{"formula": "ordered Ge₀.₁Si₀.₉", "sg": "#44", "case": "applied [100]–[001] shear of +2.25%", "xc": "PBEsol", "remark": "doubtful: the gap is so narrow that the bands may be inverted", "electron effective mass m* [m_e]": 0.28}